Co$_{25}$Ni$_4$ (No. 217); r²SCAN; Fermi-level DOS projected onto Co 3d orbitals (per eV per Co atom) 0.80; Fermi-level DOS projected onto Ni 3d orbitals (per eV per Ni atom) 1.33
Ba2Pt4ZnIn3 (P-4m2); r²SCAN; ρλ along the worst axis 31.2 ×10⁻¹⁶ Ω m²
FrKTe$_4$ (No. 123); r2SCAN+rVV10; volume per atom 40.4 Å^3/atom
C15H14BrNO4 (P1); r2SCAN+rVV10 shifted to the HSE06 gap; static index of refraction (electronic only) 1.71; high-frequency relative permittivity 2.92; refractive index n (λ = 589 nm) 1.74; long-wavelength birefringence 0.180; birefringence at a wavelength of 589 nm 0.197; Abbe no. 39